DFT results

## Sr₂NiCuSb₂ [P-6m2]
MACE-MPA-0 (machine-learned potential) results
elastic constant C44: 28.86 GPa
Poisson's ratio (Hill average): 0.251
longitudinal speed of sound in a polycrystal: 3.902 km/s
transverse speed of sound in a polycrystal: 2.249 km/s
elastic Debye temperature: 251.1 K

## CsInTe [P3m1]
SevenNet-0 (machine-learned potential) results
elastic constant C44: 5.27 GPa
highest zone-centre vibration of the computed cell: 109.0 cm⁻¹
Poisson's ratio (Hill average): 0.307
longitudinal speed of sound in a polycrystal: 1.775 km/s
transverse speed of sound in a polycrystal: 0.936 km/s
elastic Debye temperature: 85.80 K

## SrGaSb [P3m1]
GGA-PBEsol results
elastic constant C44: 31.53 GPa
Poisson's ratio (Hill average): 0.286
longitudinal speed of sound in a polycrystal: 3.534 km/s
transverse speed of sound in a polycrystal: 1.934 km/s
elastic Debye temperature: 210.1 K

## HfZn₃ [Pm-3m]
HSE results
elastic constant C44: 80.14 GPa
Poisson's ratio (Hill average): 0.348
longitudinal speed of sound in a polycrystal: 3.958 km/s
transverse speed of sound in a polycrystal: 1.909 km/s
elastic Debye temperature: 250.8 K

## MoCo2Al3 [P4/mmm]
PET-OMAD-S (machine-learned potential) results
elastic constant C44: 134.7 GPa
Poisson's ratio (Hill average): 0.304
longitudinal speed of sound in a polycrystal: 6.607 km/s
transverse speed of sound in a polycrystal: 3.506 km/s
elastic Debye temperature: 503.3 K

## Y₂VAu₃ [R-3m]
PET-OMat-S (machine-learned potential) results
elastic constant C44: 25.15 GPa
Poisson's ratio (Hill average): 0.348
longitudinal speed of sound in a polycrystal: 3.346 km/s
transverse speed of sound in a polycrystal: 1.615 km/s
elastic Debye temperature: 196.6 K

## Co₂Ni₂GeSi [P4mm]
MACE-MPA-0 (machine-learned potential) results
elastic constant C44: 45.94 GPa
Poisson's ratio (Hill average): 0.383

## Hf₂Rh [I4/mcm]
MACE-MPA-0 (machine-learned potential) results
elastic constant C44: 27.38 GPa
Poisson's ratio (Hill average): 0.393
longitudinal speed of sound in a polycrystal: 3.653 km/s
transverse speed of sound in a polycrystal: 1.534 km/s
elastic Debye temperature: 191.8 K
experiment: Hf2Rh (Ti2Ni type, Fd-3m): Debye temperature 178 K (calorimetric, annealed 2 h at 1300 °C, low-temperature specific heat)

## CsBaCO₃F [P-6m2]
SevenNet-l3i5 (machine-learned potential) results
elastic constant C44: 11.53 GPa
Poisson's ratio (Hill average): 0.313
longitudinal speed of sound in a polycrystal: 3.700 km/s
transverse speed of sound in a polycrystal: 1.932 km/s
elastic Debye temperature: 234.5 K

## CaMgTe2 [R-3m]
MACE-MPA-0 (machine-learned potential) results
elastic constant C44: 25.66 GPa
Poisson's ratio (Hill average): 0.250
longitudinal speed of sound in a polycrystal: 4.062 km/s
transverse speed of sound in a polycrystal: 2.346 km/s
elastic Debye temperature: 251.1 K

## manganese disilicide (MnSi₂) [P6₄22]
HISS results
remark: doubtful
elastic constant C44: 78.45 GPa
Poisson's ratio (Hill average): 0.132
longitudinal speed of sound in a polycrystal: 6.201 km/s
transverse speed of sound in a polycrystal: 4.037 km/s
elastic Debye temperature: 553.6 K

## ScAlSi [I4₁md]
SevenNet-l3i5 (machine-learned potential) results
elastic constant C44: 26.22 GPa
Poisson's ratio (Hill average): 0.349
longitudinal speed of sound in a polycrystal: 6.742 km/s
transverse speed of sound in a polycrystal: 3.243 km/s
elastic Debye temperature: 411.0 K